compound  symmetry  system  theory  directionally averaged hole effective mass (harmonic mean) [m_0]
ordered Hf0.75Zr0.25S2  P-4m2, #115  in the unit cell of Hf3TiS8  PBE  0.372